{"compound": "gaseous SbOBr3⁻", "system": "doublet, anion of: tribromooxoantimony", "method": "ωB97X-D3(BJ)", "maximum Br-Sb-O angle [degrees]": 109}